Compound, Space group, Case, Method, Result
orthorhombic La₃PSe₂, Immm, "(001)-oriented surface, d_slab = 6.4 Å", r2SCAN, mean NN distance 2.961 Å; film thickness (nucleus to nucleus) 4.410 Å; minimum distance between any two atoms 2.870 Å
orthorhombic Ni₂SnY₂, Immm, "(010)-oriented surface, d_slab = 5.6 Å", r2SCAN, mean NN distance 2.576 Å; film thickness (nucleus to nucleus) 4.859 Å; minimum distance between any two atoms 2.197 Å
monoclinic F₄HgNa₂, C2/m, "(001)-oriented surface, d_slab = 5.1 Å", HSE06, mean NN distance 2.253 Å; film thickness (nucleus to nucleus) 2.640 Å; minimum distance between any two atoms 2.204 Å
CaGa₂Pt₂, -, "film, in (100) orientation,, approximately 8 Å thick, indexed in the ordered unit cell, with Ba on the outermost Ca sites", PBEsol, mean NN distance 2.632 Å; vertical height h between the lowest and highest atoms 6.610 Å; substituent–host nearest-neighbor distance in the film 3.293 Å